Simulation summary

## amorphous InGaZnO4, O atom (bonded to 1 Ga and 3 Zn; 2.66 Å from the defect) at an O vacancy (charge 0; the missing O was bonded to 2 In and 2 Zn; nearest metals In at 1.4 Å, Zn at 1.8 Å, In at 2.4 Å, Zn at 2.8 Å and In at 3.8 Å)
HSE06 on r2SCAN geometries results
remark: such values missed their lab check; a learned potential made the glass
quadrupole coupling C_Q of ¹⁷O: -2.83 MHz